Computed values

1. clean monoclinic HfO₂(001) surface, surface Hf atom (bonded to 5 O, and to O and F of the adsorbate; 1.2 Å below the adsorbate-free surface's top heavy atom) beside reacted hexafluoroacetylacetone (enol) (split into C5HF6O2 (on Hf and O) and H (on O)), surface coverage 0.95 nm⁻²: r2SCAN ΔSCF on r2SCAN+rVV10 geometries (remark: its lab check passed, but had no case like this; the surface is metastable, as it has a lower form; other products may be lower; less sure for a transition metal in a compound) core-level Hf 4f7/2 binding-energy shift (relative to the substrate's own line) 0.07 eV, initial-state part of the Hf 4f7/2 shift (relative to the substrate's own line) -0.08 eV, final-state (screening) part of the Hf 4f7/2 shift (relative to the substrate's own line) 0.15 eV
2. InGaZnO₄ quenched into the amorphous state at 270 K ps⁻¹, O atom (of those within 4 Å) whose 1s level changes most at an O vacancy (charge +2): r2SCAN with half a core hole (remark: such values missed their lab check; a learned potential made the glass; some sites aren't minima in HSE06; some sites include a lasting rearrangement of the glass) centroid of the O K-edge absorption (over 528 to 548 eV, with 1 eV broadening, calibrated to ZnO's measured peak, mean over the 4 sites where it's bonded to 2 In and 1 Ga) 538.60 eV, centroid of the O K-edge absorption (over 528 to 548 eV, with 1 eV broadening, calibrated to ZnO's measured peak, mean over the 3 sites where it's bonded to 2 In and 2 Zn) 538.61 eV, centroid of the O K-edge absorption (over 528 to 548 eV, with 1 eV broadening, calibrated to ZnO's measured peak, mean over the 6 sites where it's bonded to 1 In and 2 Ga) 538.84 eV, centroid of the O K-edge absorption (over 528 to 548 eV, with 1 eV broadening, calibrated to ZnO's measured peak, mean over the 5 sites where it's bonded to 1 In, 1 Ga and 2 Zn) 538.75 eV, shift of the onset of the O K-edge absorption (relative to the same atom without the defect, mean over 34 sites) -0.12 eV, shift of the onset of the O K-edge absorption (relative to the same atom without the defect, lowest of 34 sites) -1.53 eV
3. freestanding (-111)-oriented monoclinic HfO₂ (P21/c) thin film with a thickness of 6 cation layers, clean surfaces, 2 Nd substituting for Hf and 1 O vacancy per 44 Å² cell, dopants in the central layers: r2SCAN+rVV10 (remark: not checked against measurements) mean change on doping in the bond vectors of cation layer 1 (counted from the surface, mean of both faces) 0.07 Å, mean change on doping in the bond vectors of cation layer 2 (counted from the surface, mean of both faces) 0.11 Å, mean change on doping in the bond vectors of cation layer 3 (counted from the surface, mean of both faces) 0.45 Å
4. pristine Pt(111) surface, reaction Me* + H* → CH4 (ligand's removal by adsorbed hydrogen; following CH4 → Me* + H*), surface cell area 1.07 nm²: transition-state theory on rev-vdW-DF2//r2SCAN+rVV10 (remark: not checked against measurements; its electronic state is in doubt) log10 of the rate constant of crossing the barrier in s⁻¹ (100 °C) 2.4, log10 of the rate constant of crossing the barrier in s⁻¹ (200 °C) 4.7, log10 of the rate constant of crossing the barrier in s⁻¹ (300 °C) 6.2, log10 of the rate constant of crossing the barrier in s⁻¹ (400 °C) 7.3
5. organosilicate glass (SiCOH) with CH3/Si = 1 (Si₂₂C₂₂O₃₃H₆₆ model), reaction Si-O + H2S → Si-SH + H-O of one molecule with one Si-O bond, at one 1.64 Å bond picked for a low transition state, with the attacked Si bonded to 3 O and 1 C, and the leaving O to 2 Si at an angle of 127° to the bond, before the molecule comes: r2SCAN+rVV10 (remark: the glass is a bond-switching model) Bader charge of the attacked Si 3.14 e, Bader charge of the leaving O -1.64 e
6. amorphous phase of In-Ga-Zn-O with 1:2:1 cation stoichiometry, O atom (bonded to 2 In and 2 Ga; 3.52 Å from the defect) at an O vacancy holding one H (charge -1; as H on metal; the missing O was bonded to 2 In, 1 Ga and 1 Zn; nearest metals Zn at 1.9 Å, In at 2.3 Å, In at 2.3 Å, Ga at 2.5 Å and In at 3.4 Å): LAK on r2SCAN geometries (remark: such values missed their lab check; a learned potential made the glass; it may ionize in a larger cell; metals trap two of the electrons, and in HSE06 such forms are almost never as stable as charge +1) quadrupole coupling C_Q of ¹⁷O 1.98 MHz
7. second intermediate in the aqueous cleavage of the Si-N bond of SiF₃-NHSiH₃ (a cluster model of silicon nitride) by acid hydrolysis with H₃O⁺, 4 further explicit waters, etchant at 1 mol/L, associative path; at this point: adduct: B3LYP-D4/C-PCM Si-N distance (bond to the leaving group) 1.958 Å, Si-O distance (new bond) 1.650 Å, angle between the new bond and the bond to the leaving group 89 degrees
8. gaseous AlF3(C2H4), name: (ethylene)trifluoroaluminium: G0W0@ωB97X-D3(BJ)//ωB97X-D3(BJ) binding energy of occupied level 1 (counted from the highest, with levels of like energy grouped) 12.7 eV
9. 2H-MoS2 (P63/mmc) with W on 4.17% of the Mo sites (7.7×10²⁰ cm⁻³), bulk layered crystal, periodic array of neutral dopants, at the undoped r2SCAN+rVV10 lattice, no spin-orbit coupling: TASK on r2SCAN+rVV10 geometries (remark: not checked against measurements) number of free carriers per dopant in the host's bands 0.00
10. B4C in Cm, Te on C's site, on the 2a site with 6 B neighbours at a mean 1.74 Å, with the pure elements as reservoirs: rev-vdW-DF2 with HSE06 band edges (remark: not converged with the cell's size; an unsure finite-size correction; not checked against measurements) formation energy with Fermi level in mid gap 8.41 eV, most stable charge with Fermi level in mid gap 2 e
11. α-cristobalite SiO2(101) with 4.9 single silanols per nm², surface O atom (bonded to Si, and to Sb of the adsorbate; 0.4 Å below the adsorbate-free surface's top heavy atom) beside the adsorbed product of the step O-Sb(OEt)2* + H → O-Sb(OEt)(OCHMe)* + H2 (earlier: Sb(OEt)3 binds at O-H and loses OEt as EtOH), coverage 0.61 per nm²: HSE06 ΔSCF on r2SCAN+rVV10 geometries (remark: its lab check passed, but had no case like this; the product may have lower forms; less sure, as electrons probably drifted into a level that the hole pulls down) core-level O 1s binding energy (from the vacuum level of the adsorbate-free surface, calibrated to one measured line) 537.00 eV, core-level O 1s binding-energy shift (relative to the substrate's own line) -0.96 eV
12. gaseous CHF2CF2CH2F, name: 1,1,2,2,3-pentafluoropropane: G0W0@ωB97X-D3(BJ)//ωB97X-D3(BJ) binding energy of occupied level 1 (counted from the highest, with levels of like energy grouped) 12.9 eV, binding energy of occupied level 2 (counted from the highest, with levels of like energy grouped) 14.1 eV, binding energy of occupied level 3 (counted from the highest, with levels of like energy grouped) 14.5 eV, binding energy of occupied level 4 (counted from the highest, with levels of like energy grouped) 15.4 eV, binding energy of occupied level 5 (counted from the highest, with levels of like energy grouped) 15.6 eV, binding energy of occupied level 6 (counted from the highest, with levels of like energy grouped) 16.3 eV
13. CH₃NH₂* fragmentation step giving CH₃* + NH₂* on a Ti₅Si₃(0001) slab with an Si/Ti mixed termination: optB88-vdW//rev-vdW-DF2 (remark: the same calculation in rev-vdW-DF2 missed its lab check; the program warned about an electronic state) activation barrier from the adsorbed reactant 1.24 eV, energy of the transition state relative to the gas-phase reactant -0.20 eV
14. 4H-SiC (P63mc) with a substitutional V concentration of 1.3×10²¹/cm³ (2.78% of Si lattice sites), uncharged dopants in a regular array, each on a quasi-cubic site next to 4 carbon atoms, r2SCAN lattice as before doping, mirror-only site symmetry, SOC ignored: r2SCAN (remark: not checked against measurements; another form is close in energy, and other methods may prefer it) mean energy of the second-lowest minority-spin V d level in the conduction band (above the valence band edge) 4.49 eV, bottom of the second-lowest minority-spin V d level in the conduction band (above the valence band edge) 4.20 eV, top of the second-lowest minority-spin V d level in the conduction band (above the valence band edge) 4.77 eV, filling of the second-lowest minority-spin V d level in the conduction band 0.0 %, share on V of the second-lowest minority-spin V d level in the conduction band 31 %
15. gas-phase abstraction by OH from the copper aminoalkoxide Cu(dmap)2, yielding Cu(CH₃N(CH₂)CH₂CH(CH₃)O)(dmap) and H₂O, dmap: 1-dimethylamino-2-propoxide: PBE0-D3(BJ)//ωB97X-D3(BJ) (remark: the same calculation in ωB97M-V missed its lab check on transition metals' reaction enthalpies) reaction enthalpy at 298 K -170.4 kJ/mol
16. Co (cobalt) in P6₃/mmc, [1-210] step (for a miscut toward (10-10)) on the (10-11) surface, one-layer step derived from non-reconstructed vicinal (40-43), 17.0 Å terraces capped by a narrowly spaced plane pair, second most energetically favorable edge termination at the PBEsol level, its lowest-coordination site being Co with 6 nearest neighbors: r2SCAN+rVV10 on rescaled PBEsol geometries (remark: such dipoles came out smaller than the few measured ones) step dipole moment per period (positive if it lowers the work function) 0.196 D
17. amorphous phase of In-Ga-Zn-O with 4:2:3 cation stoichiometry, Zn atom (bonded to 4 O; 3.22 Å from the defect) at an O vacancy (charge +2; the missing O was bonded to 4 In; nearest metals In at 2.3 Å, In at 2.5 Å, In at 2.6 Å, Zn at 3.2 Å and In at 3.4 Å): r2SCAN (remark: not checked against measurements; a learned potential made the glass; without the cell's charged background, about 0.2 eV higher per unit of positive charge; with the core hole its sign may differ) initial-state Zn 1s binding-energy shift (relative to its element's mean in the defect-free film) -0.03 eV, initial-state Zn 1s binding-energy shift (relative to the same atom without the defect) -0.01 eV
18. 4H-silicon carbide, O_{C}–Ge_{Si} complex, 4H polytype, charge +1, spin 1/2, on the hexagonal site of C and the quasi-cubic site of Si, about Cs symmetry, nucleus: Si with 4 C at 1.87 to 1.89 Å, 2.96 Å from the atom with the most spin, mean of 2 alike: PBEsol on HSE06 geometries (remark: the isotropic part lacks core polarization) isotropic ²⁹Si hyperfine coupling a -33.3 MHz, axial ²⁹Si hyperfine coupling b (A∥ = a + 2b) -1.55 MHz
19. Ga vacancy near the interface between HfO₂ and GaN(0001), 3.5 Å into GaN from interface 1, Ga-polarity (0001) face of GaN touching HfO₂, 4 bonds to N: HSE06 (remark: one site in one model; the defect moves or rebonds away from this site; includes a wider rearrangement of the stack; this method missed its lab check) effective correlation energy U (charge +2) 1.04 eV
20. amorphous In-Zn oxide (In:Zn = 1:5), Zn atom (bonded to 5 O; 2.36 Å from the defect) at an O vacancy holding two H (charge +2; as one H on metal and a hydroxyl; the missing O was bonded to 2 In and 2 Zn; nearest metals Zn at 1.8 Å, In at 2.4 Å, In at 2.4 Å, Zn at 2.8 Å and Zn at 3.6 Å): HSE06 on r2SCAN geometries (remark: such values missed their lab check; a learned potential made the glass) quadrupole coupling C_Q of ⁶⁷Zn 8.9 MHz
21. amorphous gallium-zinc oxide (1:1 Ga:Zn), O atom (of a hydroxyl; neighbours Ga at 1.98 Å (which has 5 O), Zn at 1.98 Å (4 O), Zn at 2.00 Å (4 O); H at 1.019 Å; 1.02 Å from the defect) at interstitial H (charge +1; as a hydroxyl; nearest metals Zn at 2.3 Å, Ga at 2.3 Å, Zn at 2.4 Å, Ga at 2.6 Å and Ga at 2.6 Å): HSE06 on r2SCAN geometries (remark: such values missed their lab check; a learned potential made the glass) quadrupole coupling C_Q of ¹⁷O -2.73 MHz, field-gradient asymmetry η 0.21
22. cubic yttrium oxide, v_{O}–Si_{Y} complex, charge 0, spin 1/2, on the Y site with 6 O at a mean 2.28 Å, about C1 symmetry, nucleus: O with 1 Si at 1.68 Å and 3 Y at 2.41 to 2.48 Å, 1.68 Å from the atom with the most spin: DD-PBE0 on HSE06 geometries (remark: this charge is never the stable one) isotropic ¹⁷O hyperfine coupling a -6.71 MHz, axial ¹⁷O hyperfine coupling b (A∥ = a + 2b) -7.42 MHz, quadrupole coupling eQVzz/h of ¹⁷O -2.53 MHz, net spin on the atom (in its Voronoi cell) 0.045 electrons
23. atomic F adsorbed as a layer on the Al- and Co-terminated (110) face of CoAl, F areal density 10.3 atoms nm⁻²: RPBE on rescaled rev-vdW-DF2 geometries (remark: the same calculation in rev-vdW-DF2 missed its lab check on pure metals; magnetic, but relaxed without spin; metastable, as a structure with another adatom moved lies lower) mean adsorption energy per F atom (F taken from gaseous HF minus ½ H2, negative if exothermic) -0.69 eV
24. tellurobismuthite (bismuth telluride), point defect Co_{Bi}: r2SCAN+rVV10 Bader charge of the Co atom (defect charge -1) 0.66 e, Bader charge of the Co atom (defect charge -2) 0.41 e
25. amorphous In-Ga-Zn oxide (In:Ga:Zn = 2:3:1), O atom (neighbours Ga at 2.05 Å (which has 5 O), In at 2.14 Å (5 O), In at 2.16 Å (6 O), In at 2.25 Å (4 O); 5.12 Å from the defect) at an O vacancy with one H 6.0 Å away (charge 0; as H on metal; the missing O was bonded to 1 In and 2 Ga; the metals nearest to the vacant site are In at 2.0 Å, Zn at 2.2 Å, Ga at 2.5 Å, Ga at 3.0 Å and In at 3.1 Å): HSE06 on r2SCAN geometries (remark: a learned potential made the glass; this form is never the stable one in HSE06) net s spin on the atom (in its PAW sphere) 0.008 electrons, net p spin on the atom (in its PAW sphere) 0.061 electrons
26. tetragonal (P42/nmc) HfO2 with Sc on 3.12% of the cation sites and P on 3.12% of the cation sites, stress-free, one quasi-random Hf30ScPO64 cell: HSE06 (remark: not checked against measurements; the tetragonal cell is distorted, and is tetragonal only on average) shortest edge of the pseudocubic cell 5.062 Å, middle edge of the pseudocubic cell 5.066 Å, longest edge of the pseudocubic cell 5.187 Å
27. the reaction 5 Mo(N(CH3)2)4(g) + Si3H8(g) → Mo5Si3(s) + 14 HN(CH3)2(g) + 6 CH3NCH2(g): rev-vdW-DF2 (remark: this method missed its lab check, putting depositions too far uphill) electronic reaction energy -4.70 eV, reaction free energy with each gas at 1 bar (200 °C) -14.55 eV, reaction free energy with each gas at 1 bar (300 °C) -16.63 eV, reaction free energy with each gas at 1 bar (400 °C) -18.67 eV
28. Ga₂O₃ (amorphous), Ga atom (bonded to 4 O; 3.38 Å from the defect) at an O vacancy holding one H (charge +1; as H on metal; the missing O was bonded to 3 Ga; nearest metals Ga at 1.7 Å, Ga at 2.1 Å, Ga at 2.3 Å, Ga at 3.3 Å and Ga at 3.3 Å): LAK on r2SCAN geometries (remark: such values missed their lab check; a learned potential made the glass) quadrupole coupling C_Q of ⁷¹Ga -12.0 MHz
29. diamond (carbon), point defect Cᵢ, total magnetic moment 0 μB for q = 0 and 1 μB for q = -1: HISS (remark: the spin is unsure; may be a broken-symmetry spin state; such values missed their lab check) relaxation energy (charge 0, from the geometry of charge -1) 0.06 eV, Huang Rhys factor (charge 0, from the geometry of charge -1) 0.66, effective phonon energy (charge 0, along the 0/-1 configuration coordinate) 97 meV, relaxation energy (charge -1, from the geometry of charge 0) 0.06 eV, Huang Rhys factor (charge -1, from the geometry of charge 0) 0.65, effective phonon energy (charge -1, along the 0/-1 configuration coordinate) 96 meV
30. amorphous phase of In-Ga-Zn-O with 2:1:2 cation stoichiometry, hydroxyl's H at interstitial H (charge +1): LAK on r2SCAN geometries (remark: such values missed their lab check, which had only other elements; a learned potential made the glass; some sites aren't minima in HSE06; some sites include a lasting rearrangement of the glass) size of the quadrupole coupling C_Q of ²H (mean over 28 sites) 0.226 MHz, size of the quadrupole coupling C_Q of ²H (lowest of 28 sites) 0.127 MHz, size of the quadrupole coupling C_Q of ²H (highest of 28 sites) 0.299 MHz, scatter (1σ) of the size of the quadrupole coupling C_Q of ²H (over 28 sites) 0.047 MHz, size of the quadrupole coupling C_Q of ²H (mean over the 4 sites where its O is bonded to 2 In) 0.238 MHz, size of the quadrupole coupling C_Q of ²H (mean over the 3 sites where its O is bonded to 2 In and 1 Ga) 0.166 MHz
31. amorphous phase of GeO₂, one He atom, site of lowest insertion energy in one supercell, nearest atom of the unperturbed glass 3.21 Å from its center, tightest contact He–O 3.21 Å, thermal motion neglected: r2SCAN+rVV10 (remark: a learned potential made the glass) Bader charge of He -0.01 e, largest displacement of an atom of the glass 0.02 Å, strain energy of the glass 0.00 eV
32. elementary step AlI₃* → AlI₂* + I* on IrAl(110) (Al/Ir termination, CH₂CHCH₂ precoverage 2.9 nm⁻²), 1.02 nm² surface supercell: harmonic transition-state theory on rev-vdW-DF2 (remark: this method missed its lab check on clean surfaces' barriers; the saddle has no imaginary mode on a rigid slab; may be too fast, as any rise to the separated fragments isn't counted) log10 of the forward rate constant in s⁻¹ (200 °C) 10.0, log10 of the forward rate constant in s⁻¹ (300 °C) 10.5, log10 of the forward rate constant in s⁻¹ (400 °C) 10.8, log10 of the reaction probability per collision from the gas (300 °C, if the layer doesn't block it) 0.0